Simulation summary

According to RPBE//r²SCAN+rVV10, the reaction O-GaEt2* + O3 → O-GaEt(CH2CH2-OOOH)* (oxidant's insertion; following O-H* + GaEt3 → O-GaEt2* + C2H6; the grafted Ga is bonded to one O and one OH of the surface) on silanol-terminated SiO2(101) in the α-cristobalite structure, αOH = 4.9 OH/nm² (single silanols only) (1.63 nm² cell) (remark: not checked against measurements; an electron probably moves on adsorption; the surface has already gained unpaired spins) has an E_ads of the unreacted molecule (negative = bound) of -0.59 eV. According to HSE06-D3(BJ)//r²SCAN+rVV10, the reaction Si3H8(g) → SiH(SiH3)2* + H* (dissociative adsorption) at two top atoms that face each other across a trough (bare Si and bare Si) on H-covered Si(110) surface, apart from the reacting sites (1.25 nm² cell) (remark: not checked against measurements) has an E_ads of the unreacted molecule (negative = bound) of -0.61 eV and a reaction energy relative to the separated reactants of -2.84 eV. At the HSE06-D3(BJ)//r²SCAN+rVV10 with a CCSD(T) cluster correction level, the etch step (*N)2(*NH)SiCl + HF(g) → (*N)(*NH)SiClF + *NH (HF breaking the Si-N back bond (to *N)) on β-Si3N4(0001) with 6.0 NH2 and 6.0 NH per nm² (1.50 nm² cell) (remark: not checked against measurements) shows an adsorption energy ΔE_ads of the unreacted species (more negative = more strongly bound) of -0.75 eV and a reaction energy from separated reactants to product of 0.30 eV.